Calculated properties

gaseous Ni(dmp)2, dmp: 3-dimethylaminopropyl by PBE0-D3(BJ) -> d_Ni-C (central atom-ligand bond) 1.907 Å, d_Ni-N (central atom-ligand bond) 2.106 Å, intrinsic atomic orbital charge on the central Ni 0.59 e, Q_Bader of the central Ni 0.55 e
the reactant complex of the gas-phase ligand exchange Ni(CH2CHCH2)Cp + AlCl3 → Ni(CH2CHCH2)Cl + AlCpCl2, singlet by ωB97X-D3(BJ) (remark: spin-contaminated) -> distance between the Ni and C atoms whose bond is broken in the reaction 2.06 Å, Mayer bond order (MBO) of the Ni–C bond cleaved during the reaction 2.08, distance between the Al and Cl atoms whose bond is broken in the reaction 2.25 Å, Mayer bond order (MBO) of the Al–Cl bond cleaved during the reaction 0.69, r_Ni–Cl (bond formed during the reaction) 2.25 Å, Mayer bond order for the nickel–chlorine bond established in the course of the reaction 0.59
product complex of the gas-phase ligand exchange Ni(CH2CHCH2)Cp + SiH3N(CH3)2 → Ni(N(CH3)2)Cp + SiH3CH2CHCH2, singlet state by ωB97X-D3(BJ) -> distance between the Ni and C atoms whose bond is broken in the reaction 2.03 Å, Mayer bond order (MBO) of the Ni–C bond cleaved during the reaction 1.17, distance between the Si and N atoms whose bond is broken in the reaction 2.42 Å, Mayer bond order (MBO) of the Si–N bond cleaved during the reaction 0.25, r_Ni–N (bond formed during the reaction) 1.89 Å, Mayer bond order for the nickel–nitrogen bond established in the course of the reaction 0.67
transition state of the gas-phase ligand exchange Ni(CH2CHCH2)Cp + Al(CH3)3 → Ni(CH3)Cp + Al(CH2CHCH2)(CH3)2, singlet PES, step 1/2 by ωB97X-D3(BJ) (remark: spin-contaminated) -> distance between the Ni and C atoms whose bond is broken in the reaction 2.03 Å, Mayer bond order (MBO) of the Ni–C bond cleaved during the reaction 1.52, distance between the Al and C atoms whose bond is broken in the reaction 2.03 Å, Mayer bond order (MBO) of the Al–C bond cleaved during the reaction 0.85, r_Ni–C (bond formed during the reaction) 2.50 Å, Mayer bond order for the nickel–carbon bond established in the course of the reaction 0.24
the transition state of the gas-phase protolysis Ni(CH2CHCH2)Cp + HCl → NiCpCl + CH3CHCH2, triplet path by ωB97X-D3(BJ) -> breaking Ni–C bond length 1.97 Å, MBO of the breaking Ni–C bond 1.09, breaking H–Cl bond length 1.30 Å, MBO of the breaking H–Cl bond 0.90, r(Ni–Cl) for the bond being formed 3.53 Å, Mayer bond order of the forming Ni-Cl bond 0.05
gas-phase ligand exchange Ni(CH2CHCH2)Cp + Zn(C2H5)2 → Ni(C2H5)Cp + Zn(CH2CHCH2)(C2H5) by ωB97X-D3(BJ) -> Ni-C bond length in the first product (bond formed by the reaction) 1.87 Å, Mayer bond order of the first product's new nickel–carbon bond 0.89, net atomic charge of Ni in the first product by Hirshfeld partitioning 0.09 e, Zn-C distance (new bond, second product) 1.96 Å, Mayer bond order of the new Zn-C bond in the second product 1.02, Hirshfeld partial charge q(Zn) in the second product 0.49 e
gaseous Ni(CO)3(PMe3)⁺, doublet, cation of: tricarbonyl(trimethylphosphine)nickel by ωB97X-D3(BJ) -> Ni–C interatomic distance (central atom to ligand) 1.923 Å, Ni–P separation 2.274 Å, bond angle ∠(C–Ni–C) 119 °, minimum C-Ni-P angle 96 °, maximum C–Ni–P valence angle 97 °
product complex of the gas-phase protolysis NiCp2 + HCl → NiCpCl + CpH, spin triplet by ωB97X-D3(BJ) -> distance between the Ni and C atoms whose bond is broken in the reaction 2.48 Å, Mayer bond order (MBO) of the Ni–C bond cleaved during the reaction 0.41, distance between the H and Cl atoms whose bond is broken in the reaction 4.96 Å, Mayer bond order (MBO) of the H–Cl bond cleaved during the reaction 0.00, r_Ni–Cl (bond formed during the reaction) 2.18 Å, Mayer bond order for the nickel–chlorine bond established in the course of the reaction 0.88
Ni(CH2CHCH2)Cp + AlH3 → NiHCp + AlH2(CH2CHCH2) (ligand exchange, gas phase) by ωB97X-D3(BJ) -> R_Ni–C (reacting bond in reactant 1) 1.94 Å, Mayer's bond order for the reacting nickel-carbon bond in the first-listed reactant 1.96, first reactant's Hirshfeld charge on nickel 0.10 e, reacting Al-H bond distance in reactant 2 1.59 Å, Mayer bond index for the Al-H bond that reacts in the second reactant 0.95, Al Hirshfeld charge (reactant 2) 0.49 e
gas-phase ligand-exchange reaction Ni(CH2CHCH2)2 + Si2H6 → NiH(CH2CHCH2) + CH2CHCH2SiH2SiH3 by ωB97X-D3(BJ) -> R_Ni–C (reacting bond in reactant 1) 1.97 Å, Mayer's bond order for the reacting nickel-carbon bond in the first-listed reactant 1.75, first reactant's Hirshfeld charge on nickel 0.10 e, reacting Si-H bond distance in reactant 2 1.49 Å, Mayer bond index for the Si-H bond that reacts in the second reactant 0.95, Si Hirshfeld charge (reaction site, second reactant) 0.2 e
transition state of the gas-phase protolysis NiCp2 + N2H4 → Ni(NH2NH)Cp + CpH, along the triplet reaction path by ωB97X-D3(BJ) -> breaking Ni–C bond length 2.51 Å, MBO of the breaking Ni–C bond 0.52, breaking H–N bond length 1.68 Å, MBO of the breaking H–N bond 0.17, r(Ni–N) for the bond being formed 1.91 Å, Mayer bond order of the forming Ni-N bond 0.80
gaseous NiMe2(tmeda), tmeda: tetramethylethylenediamine by PBE0-D3(BJ) -> d_Ni-C (central atom-ligand bond) 1.904 Å, d_Ni-N (central atom-ligand bond) 2.069 Å, intrinsic atomic orbital charge on the central Ni 0.62 e, Q_Bader of the central Ni 0.58 e
gaseous Ni(CO)(PMe3)⁺, doublet, cation of: carbonyl(trimethylphosphine)nickel by ωB97X-D3(BJ) -> Ni–C interatomic distance (central atom to ligand) 1.922 Å, Ni–P separation 2.270 Å, ∠C–Ni–P 180 °
gaseous Ni(CO)2(OH2), name: aquadicarbonylnickel by ωB97X-D3(BJ) -> Ni–C interatomic distance (central atom to ligand) 1.761 Å, Ni–O interatomic distance (central atom to ligand) 2.090 Å, bond angle ∠(C–Ni–C) 122 °, ∠C–Ni–O 119 °
gaseous Ni(CO)3(thf), name: tricarbonyl(tetrahydrofuran)nickel by ωB97X-D3(BJ) -> Ni–C interatomic distance (central atom to ligand) 1.810 Å, Ni–O interatomic distance (central atom to ligand) 2.173 Å, min ∠C-Ni-C 113 °, maximum C-Ni-C angle 114 °, minimum C-Ni-O angle 104 °, maximum C–Ni–O valence angle 105 °
the gas-phase silylation Ni(CH2CHCH2)Cp + SiH4 → Ni(SiH3)Cp + CH3CHCH2 by ωB97X-D3(BJ) -> R_Ni–C (reacting bond in reactant 1) 1.94 Å, Mayer's bond order for the reacting nickel-carbon bond in the first-listed reactant 1.96, first reactant's Hirshfeld charge on nickel 0.10 e, reacting H-Si bond distance in reactant 2 1.48 Å, Mayer bond index for the H-Si bond that reacts in the second reactant 0.96
intermediate of the gas-phase ligand exchange Ni(CH2CHCH2)Cp + AlH3 → NiH(CH2CHCH2) + AlH2Cp, spin singlet, original and newly formed bonds coexisting by ωB97X-D3(BJ) -> distance between the Ni and C atoms whose bond is broken in the reaction 2.17 Å, Mayer bond order (MBO) of the Ni–C bond cleaved during the reaction 0.80, distance between the Al and H atoms whose bond is broken in the reaction 1.73 Å, Mayer bond order (MBO) of the Al–H bond cleaved during the reaction 0.48, r_Ni–H (bond formed during the reaction) 1.55 Å, Mayer bond order for the nickel–hydrogen bond established in the course of the reaction 0.50
gaseous Ni(CO)3(NH3) by PBE0-D3(BJ) -> d_Ni-C (central atom-ligand bond) 1.779 Å, d_Ni-N (central atom-ligand bond) 2.103 Å, intrinsic atomic orbital charge on the central Ni 0.63 e, Q_Bader of the central Ni 0.50 e
product complex of the gas-phase protolysis Ni(CH2CHCH2)Cp + HCl → NiCpCl + CH3CHCH2, singlet state by ωB97X-D3(BJ) -> distance between the Ni and C atoms whose bond is broken in the reaction 2.04 Å, Mayer bond order (MBO) of the Ni–C bond cleaved during the reaction 1.18, distance between the H and Cl atoms whose bond is broken in the reaction 4.54 Å, Mayer bond order (MBO) of the H–Cl bond cleaved during the reaction 0.00, r_Ni–Cl (bond formed during the reaction) 2.17 Å, Mayer bond order for the nickel–chlorine bond established in the course of the reaction 0.87
gaseous NiCp(NO) by PBE0-D3(BJ) -> nickel-carbon bond length (central atom to ligand atom) 2.112 Å, nickel-nitrogen bond length (central atom to ligand atom) 1.628 Å, IAO charge on the central Ni 0.88 e, atoms-in-molecules (AIM) charge of the central Ni 0.72 e
the gas-phase ligand exchange Ni(CH2CHCH2)Cp + AlCl3 → Ni(CH2CHCH2)Cl + AlCpCl2 by ωB97X-D3(BJ) -> R_Ni–C (reacting bond in reactant 1) 2.08 Å, Mayer's bond order for the reacting nickel-carbon bond in the first-listed reactant 1.74, first reactant's Hirshfeld charge on nickel 0.10 e, reacting Al-Cl bond distance in reactant 2 2.07 Å, Mayer bond index for the Al-Cl bond that reacts in the second reactant 1.27, Al Hirshfeld charge (reactant 2) 0.54 e
Ni(CH2CHCH2)2 + Zn(C2H5)2 → Ni(CH2CHCH2)(C2H5) + Zn(CH2CHCH2)(C2H5) ligand-exchange transition state in the gas phase, via the spin-singlet route by ωB97X-D3(BJ) -> breaking Ni–C bond length 2.03 Å, MBO of the breaking Ni–C bond 1.28, breaking Zn–C bond length 2.17 Å, MBO of the breaking Zn–C bond 0.49, r(Ni–C) for the bond being formed 2.15 Å, Mayer bond order of the forming Ni-C bond 0.50
transition state of the gas-phase ligand exchange NiCp2 + Al(CH3)3 → Ni(CH3)Cp + Al(CH3)2Cp, triplet-state reaction, step 1 out of 2 by ωB97X-D3(BJ) -> distance between the Ni and C atoms whose bond is broken in the reaction 2.12 Å, Mayer bond order (MBO) of the Ni–C bond cleaved during the reaction 1.31, distance between the Al and C atoms whose bond is broken in the reaction 1.99 Å, Mayer bond order (MBO) of the Al–C bond cleaved during the reaction 1.00, r_Ni–C (bond formed during the reaction) 2.93 Å, Mayer bond order for the nickel–carbon bond established in the course of the reaction 0.08